Calculated properties

According to transition-state theory on optB88-vdW//r2SCAN+rVV10, the reaction Si-H* + MoCl5 → Si-MoCl4* + HCl at a full inhibitor layer of butylphosphonic acid (bound by BuPO3H2 + H* → PC4H10O3* + H2; 5.1 per nm²) on Si(100)-(2×1) with H-Si-Si-H surface dimers (one H per dimer atom) (1.18 nm² cell, gas at 10 Pa) (remark: not checked against measurements; a surface atom is drawn up, over an unknown barrier; from a constrained structure, not a true saddle; its electronic state is in doubt; other bonds change too; with estimated vibrations) has a log10 of the rate constant of the reaction from the adsorbed state in s⁻¹ (400 °C) of -17.8. According to B3LYP-D4/C-PCM, the first intermediate in the aqueous cleavage of the Si-O bond of SiF3-OSi(NH2)3 (a cluster model of silicon oxynitride) by HF2⁻ (3 further explicit waters, etchant at 1 mol/L, associative path; at this point: adduct) has a Si-O distance (bond to the leaving group) of 1.656 Å. At the HSE06 on r2SCAN geometries level, an O atom (bonded to 1 In and 2 Ga; to 2 In and 2 Ga without the defect; 2.29 Å from the defect) at an O vacancy (charge 0; the missing O was bonded to 1 In and 2 Ga; nearest metals Ga at 1.6 Å, In at 1.6 Å, Ga at 2.7 Å, Ga at 3.0 Å and In at 3.2 Å) in non-crystalline In-Ga oxide of metal composition In:Ga = 1:1 (remark: such values missed their lab check; a learned potential made the glass; the sign means little, as η is near 1) shows a quadrupole coupling C_Q of ¹⁷O of -3.56 MHz. According to r2SCAN+rVV10, the reaction O-H* + Ru(EtCp)(NC4H4) → O-Ru(EtCp)* + pyrrole (Ru(EtCp)(NC4H4) = (ethylcyclopentadienyl)(pyrrolyl)ruthenium) at a full inhibitor layer of acetic acid (bound by AcOH + OH* → C2H3O2* + H2O; 3.4 per nm²) on amorphous SiO2 surface bearing 4.1 OH groups per nm² (1.45 nm² cell) (remark: not checked against measurements; one patch of a glass that a learned potential made; the separated products may be too high; the slab has a lower form) has a reaction energy (from the separated reactants to the separated products) of 1.00 eV. According to harmonic transition-state theory on optB88-vdW//rev-vdW-DF2, the reaction Ir(MeCp)(chd)* + O* → Ir(MeCp)* + cyclo[CH(O)CHCH2CH2CHCH]* on Ir(111) (chd: 1,3-cyclohexadiene) (remark: the same calculation in rev-vdW-DF2 missed its lab check on barriers; the path may rise further; only an estimate, as no saddle converged) has a log10 of the forward rate constant in s⁻¹ (200 °C, per site at unit coverages) of 2.6, a log10 of the forward rate constant in s⁻¹ (300 °C, per site at unit coverages) of 4.5, a log10 of the forward rate constant in s⁻¹ (400 °C, per site at unit coverages) of 5.9 and a log10 of the backward rate constant in s⁻¹ (300 °C, per site at unit coverages) of -16.6. At the HSE06 level, an interstitial O2 molecule in amorphous In-Ga-Zn oxide (In:Ga:Zn = 1:3:2) (mean over sites beside voids) (remark: a learned potential made the glass; not checked against measurements, and a related check on crystals missed) shows an effective correlation energy U of 0.12 eV. According to PW6B95-D3(BJ)//ωB97X-D3(BJ), the gas-phase protolysis Ir(EtCp)(cod) + CH3OH → Ir(CH3O)(cod) + EtCpH (EtCpH: 1-ethylcyclopentadiene, cod: 1,5-cyclooctadiene) (remark: the same calculation in ωB97M-V missed its lab check on activation energies; the saddle lies below the separated products; part of the path wasn't followed, so the barrier may be higher) has an activation enthalpy at 298 K (from separated reactants, singlet path) of 110.0 kJ/mol. According to r2SCAN+rVV10, a 3-atom Ta cluster on Ru(0001), with a full layer of H in fcc hollows (lowest form found, including any reaction with the surface) (remark: this method missed its lab check; it reacts with the surface, and a lower structure may well be missing) has a binding energy per atom against isolated adatoms (positive if bound) of 1.13 eV, an energy per atom relative to the bulk metal of 0.52 eV and a binding energy per atom against free atoms (positive if bound) of 7.79 eV.